bcc Fe (Im-3m), (001) surface, 21.3 Å film | DFT-PBE | surface energy γ 2.49 J/m^2; vs observed: Fe (Im-3m): mean surface energy 2.17 J/m²
MnP-type PdSi (Pnma) | LAK | DOS within ~0.4 eV of EF 0.255 states/eV per atom
CsCl-type LiAg (Pm-3m) | DFT-PBEsol (remark: doubtful: the cell and its end members may not have kept one structure) | alloy formation energy referenced to the Im-3m phases of lithium and silver -198.1 meV per atom
TiSi2-type TiGe2, (010) slab, slab thickness = 10.7 Å | SCAN (remark: doubtful: it includes the strain energy of another functional's geometry) | surface energy γ 1.48 J/m^2
triclinic CaFeP2O7 (#2), Ge_P defect (site 1 of 2), site fraction 1/8 | DFT-PBEsol | cell parameter a 6.472 Å | cell parameter along the b axis 6.531 Å | c-axis length 6.574 Å | mean dopant–neighbour distance over the 4 closest atoms 1.755 Å | ΔV_atom/V_atom 1.468 %
BaCO3 (Pnma), (001) surface, 17.8 Å film | DFT (LDA) | electron affinity (EA) 0.73 eV
CaF2, (111) thin film, thickness ~9 Å, Br replacing the outermost F atoms | DFT-HSE06 | valence band maximum below the vacuum level 8.28 eV
rock-salt ZrC (#225) | DFT-PBEsol | ρ_calc 6.726 g/cm^3 | average distance from each atom to its closest neighbor 2.336 Å | mean Zr–neighbor distance (6 nearest neighbors) 2.336 Å; vs observed: density 6.56 g/cm³ (cubic, theoretical density)
orthorhombic Sb2SSeI2 (#26), 2D form, layer number N = 1 | PBE+D3(BJ) | cleavage energy Ecl 0.54 J/m^2
tetragonal TiNb2CN2 (#107), O_N defect (next to 5 Nb and 1 Ti), doped with 25% oxygen | DFT-r2SCAN | DOS within ~0.4 eV of EF 0.388 states/eV per atom
hexagonal ordered In0.5Ga0.5S (#187), Sn_Ga defect, site fraction 1/8 | PBE+D3(BJ) (remark: doubtful) | energy of substitution 1.48 eV
theta-Al2Cu (I4/mcm), (101) surface, 7.5 Å film | DFT (LDA) (remark: doubtful: it includes the strain energy of another functional's geometry) | surface energy γ 1.34 J/m^2